First-principles data

GGA-PBEsol gives polar orthorhombic (Pca21) HfO2 with Y on 3.12% of the cation sites and Nb on 3.12% of the cation sites (stress-free, one quasi-random Hf30YNbO64 cell, uniform polarization reversal with oxygen crossing the cation planes, through Pbcm) (remark: not checked against measurements) a ferroelectric switching barrier of 162.3 meV per formula unit, a ΔE between final and initial polarization states, E_final − E_initial, with dopants kept on their original sites of 0.4 meV per formula unit and a half of the polarisation reversal 2P_s along the c-axis of 67.7 μC/cm2.
B2GP-PLYP-D3(BJ)//ωB97X-D3(BJ) gives gaseous MgF(NH2) (name: amidofluoromagnesium) (remark: not checked against measurements) a vertical ionization potential of 9.22 eV, an adiabatic ionization energy of 8.95 eV, a vertical EA of 0.10 eV, an adiabatic electron affinity of 0.42 eV and a vertical detachment energy of the anion of 1.02 eV.